Computed values

Within DFT (r2SCAN), orthorhombic Pd2Pt3Ga8 in Cmmm is found to have a nearest neighbours (Pd–Ga) of 2.50 Å and a nearest neighbours (Pt–Ga) of 2.60 Å.
hexagonal Rb3As in P63/mmc was studied in r2SCAN+rVV10, where its nearest neighbours (Rb–As) equals 3.48 Å.
Within DFT (r2SCAN), tetragonal VCoIr2 in P4/mmm is found to have a nearest neighbours (Co–Ir) of 2.62 Å and a nearest neighbours (V–Ir) of 2.62 Å.
hexagonal Ba4Al3Ge5 in P-6m2 was studied in DFT (r2SCAN), where its nearest neighbours (Al–Ge) equals 2.52 Å, its nearest neighbours (Ge–Ge) equals 2.52 Å, its nearest neighbours (Ba–Ge) equals 3.51 Å and its nearest neighbours (Ba–Al) equals 3.60 Å.
orthorhombic KIn2CrF6 in Pnnm was studied in r2SCAN+U, where its nearest neighbours (Cr–F) equals 1.92 Å, its nearest neighbours (In–F) equals 2.38 Å and its nearest neighbours (K–F) equals 2.65 Å.
Within DFT (r2SCAN), orthorhombic TaNiPt in Ama2 is found to have a nearest neighbours (Ta–Ni) of 2.60 Å and a nearest neighbours (Ta–Pt) of 2.67 Å.
Ta3Ni5Sb5 in C2 was studied in DFT (r2SCAN), where its nearest neighbours (Ta–Ni) equals 2.43 Å and its nearest neighbours (Ni–Sb) equals 2.50 Å.
rhombohedral Sr3Zn2 in R-3c was studied in DFT (r2SCAN), where its nearest neighbours (Zn–Zn) equals 2.44 Å and its nearest neighbours (Sr–Zn) equals 3.28 Å.
monoclinic YSc2In3Te6 in C2/m was studied in r2SCAN+rVV10, where its nearest neighbours (Sc–Te) equals 2.95 Å, its nearest neighbours (Y–Te) equals 3.05 Å and its nearest neighbours (In–Te) equals 3.29 Å.
Within r2SCAN+rVV10, monoclinic KAgCd2Br6 in C2/c is found to have a nearest neighbours (Ag–Br) of 2.59 Å, a nearest neighbours (Cd–Br) of 2.59 Å and a nearest neighbours (K–Br) of 3.16 Å.
monoclinic Ba3U2PuO9 in Cm was studied in r2SCAN+U, where its nearest neighbours (U–O) equals 2.08 Å, its nearest neighbours (Pu–O) equals 2.28 Å and its nearest neighbours (Ba–O) equals 2.70 Å.
orthorhombic LiPuO3 in Pnma was studied in r2SCAN+U, where its nearest neighbours (Li–O) equals 1.95 Å and its nearest neighbours (Pu–O) equals 2.07 Å.
Within r2SCAN+rVV10, orthorhombic Ba4SbS2 in Cmcm is found to have a nearest neighbours (Ba–S) of 3.08 Å and a nearest neighbours (Ba–Sb) of 3.47 Å.
Within r2SCAN+U, triclinic Fe2Ti3W(PO4)6 in P1 is found to have a nearest neighbours (P–O) of 1.50 Å, a nearest neighbours (Ti–O) of 1.87 Å, a nearest neighbours (W–O) of 2.07 Å and a nearest neighbours (Fe–O) of 2.12 Å.
Within r2SCAN+rVV10, monoclinic RbNaCdCl4 in P21/m is found to have a nearest neighbours (Cd–Cl) of 2.43 Å, a nearest neighbours (Na–Cl) of 2.74 Å and a nearest neighbours (Rb–Cl) of 3.14 Å.
Within DFT (r2SCAN), La3Au2O in C2/c is found to have a nearest neighbours (La–O) of 2.30 Å and a nearest neighbours (La–Au) of 3.10 Å.
orthorhombic Ba2YGaS5 in Cmc21 was studied in r2SCAN+rVV10, where its nearest neighbours (Ga–S) equals 2.22 Å, its nearest neighbours (Y–S) equals 2.62 Å and its nearest neighbours (Ba–S) equals 3.10 Å.
rhombohedral PmAlH6 in R-3m was studied in DFT (r2SCAN), where its nearest neighbours (Al–H) equals 1.71 Å and its nearest neighbours (Pm–H) equals 2.36 Å.
Within r2SCAN+rVV10, monoclinic FrTl5Br6 in C2/m is found to have a nearest neighbours (Tl–Br) of 3.21 Å and a nearest neighbours (Fr–Br) of 3.52 Å.
Ba2MgZn4Ge3 in P-4m2 was studied in DFT (r2SCAN), where its nearest neighbours (Zn–Ge) equals 2.60 Å, its nearest neighbours (Mg–Zn) equals 2.72 Å and its nearest neighbours (Ba–Ge) equals 3.38 Å.
monoclinic Mg2ZnGa in P21/m was studied in DFT (r2SCAN), where its nearest neighbours (Zn–Ga) equals 2.57 Å, its nearest neighbours (Mg–Ga) equals 2.77 Å and its nearest neighbours (Mg–Zn) equals 2.77 Å.
Within DFT (r2SCAN), cubic Nb6WSn in Pm-3 is found to have a nearest neighbours (Nb–Nb) of 2.52 Å, a nearest neighbours (Nb–W) of 2.91 Å and a nearest neighbours (Nb–Sn) of 2.96 Å.
orthorhombic Sr2Cu5Ge3 in Ibam was studied in DFT (r2SCAN), where its nearest neighbours (Cu–Ge) equals 2.45 Å and its nearest neighbours (Sr–Cu) equals 3.14 Å.
triclinic C13H15N3O2 in P-1 was studied in r2SCAN+rVV10, where its nearest neighbours (H–N) equals 1.01 Å, its nearest neighbours (C–H) equals 1.08 Å, its nearest neighbours (C–O) equals 1.23 Å, its nearest neighbours (C–N) equals 1.33 Å and its nearest neighbours (C–C) equals 1.38 Å.